First-principles data

With ωB97M-V//ωB97X-D3(BJ), we obtain for gaseous HfCl(NH2)3 (name: triamidochlorohafnium) a contribution of nitrogen 2p atomic orbitals to the molecular orbital that loses an electron on vertical ionization of 91 %, a contribution of hafnium 5d atomic orbitals to the molecular orbital that loses an electron on vertical ionization of 6 % and an RMS radius of the vertically ionized orbital of 2.1 Å.

Calculations on gaseous Mg(NH2)(OiPr) (name: amido(isopropoxo)magnesium) with ωB97M-V//ωB97X-D3(BJ) yield a contribution of nitrogen 2p atomic orbitals to the molecular orbital that loses an electron on vertical ionization of 90 %, a contribution of oxygen 2p atomic orbitals to the molecular orbital that loses an electron on vertical ionization of 7 % and an RMS radius of the vertically ionized orbital of 1.6 Å.